r²SCAN, against HSE06's band edges predicts that Sc$_\text{Th}$ in As$_2$O$_{29}$Th$_{16}$ (I$\bar{4}$2m) has a donor CTL below the CB minimum of 2.49 eV, an acceptor ionization energy of 0.97 eV, a min(E$_T$ − E$_V$, E$_C$ − E$_T$) for the deepest defect level of 0.97 eV, a defect-related photoluminescence (PL) peak energy of 1.76 eV and a defect capture barrier E$_b$ (classical) of 1.02 eV.

r²SCAN+rVV10, against HSE06's band edges predicts that H$_\text{i}$ in AsNaSe$_2$ (Cc) has a donor CTL below the CB minimum of 0.73 eV, an interstitial hydrogen acceptor energy E$_A$ − E$_V$ of 1.02 eV and a min(E$_T$ − E$_V$, E$_C$ − E$_T$) for the deepest defect level of 0.73 eV.

r²SCAN, against HSE06's band edges predicts that P$_\text{S}$ in CuLi$_3$S$_4$Si (Pnma) has a donor CTL below the CB minimum of 3.29 eV, an acceptor ionization energy of 1.11 eV and a min(E$_T$ − E$_V$, E$_C$ − E$_T$) for the deepest defect level of 1.11 eV.

r²SCAN+rVV10, against HSE06's band edges gives H$_\text{i}$ in Ba$_2$BiInSe$_5$ (Cmc2$_1$) a donor CTL below the CB minimum of 0.39 eV, an acceptor ionization energy of 1.39 eV and a min(E$_T$ − E$_V$, E$_C$ − E$_T$) for the deepest defect level of 0.39 eV.

r²SCAN+rVV10, against HSE06's band edges gives H$_\text{i}$ in K$_2$SSe$_2$ (Cmc2$_1$) a donor CTL below the CB minimum of 1.32 eV, an interstitial hydrogen acceptor energy E$_A$ − E$_V$ of 1.03 eV and a min(E$_T$ − E$_V$, E$_C$ − E$_T$) for the deepest defect level of 0.77 eV.

r²SCAN+rVV10, against HSE06's band edges gives H$_\text{i}$ in Cs$_2$I$_6$NaSb (P2$_1$/c) a donor CTL below the CB minimum of 1.29 eV, an acceptor ionization energy of 1.40 eV and a min(E$_T$ − E$_V$, E$_C$ − E$_T$) for the deepest defect level of 1.29 eV.

r²SCAN+rVV10, against HSE06's band edges gives H$_\text{i}$ in AgCl$_6$Cs$_2$Sb (R$\bar{3}$m) a donor CTL below the CB minimum of 1.51 eV, an acceptor ionization energy of 1.29 eV and a min(E$_T$ − E$_V$, E$_C$ − E$_T$) for the deepest defect level of 1.29 eV.

r²SCAN+rVV10, against HSE06's band edges gives S$_\text{Cl}$ in Cl$_6$HfNa$_2$ (P2$_1$/c) a donor CTL below the CB minimum of 3.57 eV, a dopant's acceptor transition level relative to the VBM of 2.37 eV and a min(E$_T$ − E$_V$, E$_C$ − E$_T$) for the deepest defect level of 2.37 eV.

r²SCAN+rVV10, against HSE06's band edges gives P$_\text{S}$ in Al$_2$S$_2$Se (I4$_1$md) a donor CTL below the CB minimum of 2.93 eV, a dopant's acceptor transition level relative to the VBM of 1.47 eV and a min(E$_T$ − E$_V$, E$_C$ − E$_T$) for the deepest defect level of 1.47 eV.

r²SCAN+rVV10, against HSE06's band edges gives H$_\text{i}$ in S$_2$SnSr (P2$_1$/c) a donor CTL below the CB minimum of 0.96 eV, an interstitial hydrogen acceptor energy E$_A$ − E$_V$ of 1.02 eV and a min(E$_T$ − E$_V$, E$_C$ − E$_T$) for the deepest defect level of 0.96 eV.

r²SCAN, against HSE06's band edges gives V$_\text{O}$ in HfO$_3$Pb (R3c) a donor CTL below the CB minimum of 1.27 eV, an acceptor ionization energy of 3.50 eV and a min(E$_T$ − E$_V$, E$_C$ − E$_T$) for the deepest defect level of 1.27 eV.

r²SCAN+rVV10, against HSE06's band edges gives Te on I's site in Li3LuI6 (C2/m) a donor CTL below the CB minimum of 3.35 eV, an acceptor ionization energy of 1.52 eV and a min(E$_T$ − E$_V$, E$_C$ − E$_T$) for the deepest defect level of 1.52 eV.

r²SCAN+rVV10, against HSE06's band edges gives H$_\text{i}$ in I$_2$Pb (R3m) a donor CTL below the CB minimum of 1.86 eV, an interstitial hydrogen acceptor energy E$_A$ − E$_V$ of 1.04 eV and a min(E$_T$ − E$_V$, E$_C$ − E$_T$) for the deepest defect level of 1.04 eV.

r²SCAN+rVV10, against HSE06's band edges predicts that H$_\text{i}$ in Cl$_7$NbTa$_2$ (I4/mmm) has a donor CTL below the CB minimum of 1.20 eV.

r²SCAN, against HSE06's band edges predicts that Te$_\text{I}$ in I$_3$InPb (Cmcm) has a donor CTL below the CB minimum of 1.62 eV, an acceptor ionization energy of 0.91 eV and a min(E$_T$ − E$_V$, E$_C$ − E$_T$) for the deepest defect level of 0.91 eV.

r²SCAN+rVV10, against HSE06's band edges predicts that In$_\text{Sn}$ in I$_6$SnTh (P2$_1$/m) has a donor CTL below the CB minimum of 1.92 eV, an acceptor ionization energy of 1.05 eV and a min(E$_T$ − E$_V$, E$_C$ − E$_T$) for the deepest defect level of 1.05 eV.